Formula; Functional; Remark; Result
Fm3̄m Pd(111)/P6₃/mmc GaS(0001) interface; r2SCAN+rVV10; this method failed a lab check: work of separation; work of interfacial separation 1.07 J/m^2
Pt(111)/CaWO₄(112) interface; r2SCAN+rVV10; this method failed a lab check: a work of adhesion's change between two substrates; "work of separation (WoS) 0.680 J/m^2; work of adhesion (capped at twice the metal surface energy) 0.682 J/m^2; contact angle 133 degrees"
Cmcm BaCu₄S₃(011)/I4/mmm La₂O₂Te(103) interface; r2SCAN+rVV10; -; "work of interfacial separation 1.08 J/m^2; minimum interfacial distance 2.54 Å; interface dipole (ID) 0.854 eV"
R-3m Ba3V2O8(0001) on Fd-3m MgAl2O4(111); r2SCAN+rVV10; -; "work of interfacial separation 2.34 J/m^2; minimum interfacial distance 1.94 Å; interface dipole (ID) -1.05 eV"
P4/mmm FePt(100)/Pnma SrTa₂O₆(100) interface; r2SCAN+rVV10; this method failed a lab check: work of separation; work of interfacial separation 1.08 J/m^2
P4/nmm SrHCl(001)/P4/nmm PbClF(001) interface, fit 2; r2SCAN+rVV10; -; "work of interfacial separation 0.181 J/m^2; minimum interfacial distance 3.32 Å; interface dipole (ID) -0.0293 eV"
Im-3m Nb(110) on Pm-3n Mo3Ga(110); r2SCAN+rVV10; -; "work of interfacial separation 4.69 J/m^2; minimum interfacial distance 2.49 Å; contact potential difference (CPD) 0.832 eV"
P6₃/m Ti₃Se₄(101̄0)/Pm3̄m YZn(110) interface; r2SCAN+rVV10; -; "work of interfacial separation 1.97 J/m^2; minimum interfacial distance 2.83 Å; contact potential difference (CPD) 0.950 eV"
P2₁/c MoO₂(010)/P4/nmm BaHfN₂(001) interface; r2SCAN+rVV10; this method failed a lab check: work of separation; work of interfacial separation 0.869 J/m^2
Fm3̄m Rh(111)/P6₃/mmc WS₂(0001) interface; r2SCAN+rVV10; this method failed a lab check: work of separation; work of interfacial separation 1.41 J/m^2
P3̄m1 Hf₂N₂S(0001)/P3̄m1 CaZn₂P₂(0001) interface; r2SCAN+rVV10; -; "work of interfacial separation 0.597 J/m^2; minimum interfacial distance 2.39 Å; interface dipole (ID) 0.343 eV"
P4/nmm LaCuOS(001)/Fm3̄m SrSe(100) interface; r2SCAN+rVV10; -; "work of interfacial separation 0.932 J/m^2; minimum interfacial distance 2.41 Å; interface dipole (ID) 0.908 eV"
I4/mmm K₂MgH₄(001)/Fm3̄m CaTe(100) interface; r2SCAN+rVV10; -; "work of interfacial separation 0.251 J/m^2; minimum interfacial distance 2.29 Å; interface dipole (ID) -1.27 eV"
Sb(0001)/corundum-type Al₂O₃(011̄2) interface; r2SCAN+rVV10; this method failed a lab check: a work of adhesion's change between two substrates; "work of separation (WoS) 0.430 J/m^2; work of adhesion (capped at twice the metal surface energy) 0.428 J/m^2; contact angle 65.0 degrees"
C222₁ Y₃TaO₇(110)/Fm3̄m PbSe(111) interface, fit 2; r2SCAN+rVV10; -; "work of interfacial separation 0.483 J/m^2; minimum interfacial distance 2.31 Å; interface dipole (ID) -0.0720 eV"
P6₃/mmc Re(0001)/P1̄ Mg₂V₂O₇(001) interface; r2SCAN+rVV10; this method failed a lab check: work of separation; work of interfacial separation 1.19 J/m^2